Computed values

We ran r²SCAN on AgCuPd2F8 (P-1, No. 2) and found that its shear modulus G is 15.2 GPa, its tensile modulus is 41.8 GPa, its Poisson's ratio (μ) is 0.37, its ρ is 5.59 g cm⁻³, its K is 47.6 GPa and its universal anisotropy index A^U is 3.4.